HSE06 gives the point defect Mn_{Ga} in gallium arsenide GaAs (charge -1, spin 5/2, about Td symmetry, nucleus: Mn with 4 As at 2.51 Å, part of the defect and with the most spin) (remark: not checked against measurements) a quadrupole coupling eQVzz/h of ⁵⁵Mn of 0.00 MHz.